[r²SCAN+rVV10 shifted to the HSE06 gap] ZnSb [P21/c]: calculated offset of the absorption onset above the band gap = 0.01 eV, optical absorption edge at 10 μm⁻¹ (direct transitions only) = 1.43 eV, direct contribution to the absorption coefficient at 589 nm = 46 per μm, η_max of an ideal 0.5 μm thick solar cell (direct transitions only) = 16.3 %
[r²SCAN+rVV10 shifted to the HSE06 gap] Rb₃GePSe₇ [P1̄, #2]: calculated offset of the absorption onset above the band gap = 0.11 eV, optical absorption edge at 10 μm⁻¹ (direct transitions only) = 3.06 eV, direct contribution to the absorption coefficient at 589 nm = 0.00 per μm, η_max of an ideal 0.5 μm thick solar cell (direct transitions only) = 10.2 %
[r²SCAN shifted to the HSE06 gap] Li4BaAs2 [R-3m]: calculated offset of the absorption onset above the band gap = 0.82 eV, optical absorption edge at 10 μm⁻¹ (direct transitions only) = 2.16 eV, direct contribution to the absorption coefficient at 589 nm = 4.2 per μm, η_max of an ideal 0.5 μm thick solar cell (direct transitions only) = 12.1 %
[r²SCAN shifted to the HSE06 gap] Y₂SbH₃ [C2/m, #12]: calculated offset of the absorption onset above the band gap = 0.33 eV, optical absorption edge at 10 μm⁻¹ (direct transitions only) = 1.44 eV, direct contribution to the absorption coefficient at 589 nm = 31 per μm, η_max of an ideal 0.5 μm thick solar cell (direct transitions only) = 13.7 %
[r²SCAN shifted to the HSE06 gap+SOC] Cs₂SrPbBr₆ [P4/mmm, #123]: calculated offset of the absorption onset above the band gap = 0.01 eV, optical absorption edge at 10 μm⁻¹ (direct transitions only) = 3.34 eV, direct contribution to the absorption coefficient at 589 nm = 4.2 per μm, η_max of an ideal 0.5 μm thick solar cell (direct transitions only) = 24.2 %
[r²SCAN+U shifted to the HSE06 gap] FrVMo₂O₈ [P3̄m1, #164]: calculated offset of the absorption onset above the band gap = 0.30 eV, optical absorption edge at 10 μm⁻¹ (direct transitions only) = 3.83 eV, direct contribution to the absorption coefficient at 589 nm = 0.00 per μm, η_max of an ideal 0.5 μm thick solar cell (direct transitions only) = 3.3 %
[r²SCAN shifted to the HSE06 gap] BaY2MnS5 [I4/mcm]: calculated offset of the absorption onset above the band gap = 0.41 eV, optical absorption edge at 10 μm⁻¹ (direct transitions only) = 3.21 eV, direct contribution to the absorption coefficient at 589 nm = 0.00 per μm, η_max of an ideal 0.5 μm thick solar cell (direct transitions only) = 11.0 %
[r²SCAN+rVV10 shifted to the HSE06 gap] In₃AsSe₆ [P1̄, #2]: calculated offset of the absorption onset above the band gap = 0.59 eV, optical absorption edge at 10 μm⁻¹ (direct transitions only) = 2.23 eV, direct contribution to the absorption coefficient at 589 nm = 5.1 per μm, η_max of an ideal 0.5 μm thick solar cell (direct transitions only) = 14.9 %